First-principles data

At the rVV10 level, C4H10Br2CuN10 [P-1] (at 2 GPa) (remark: without LO-TO splitting) shows a highest phonon wavenumber at q = 0 (without LO–TO splitting) of 3344 cm-1.
At the DFT (LDA) level, CsRbCdNiF6 [F-43m] (no spin) shows a calculated band-gap energy of 0.0 eV.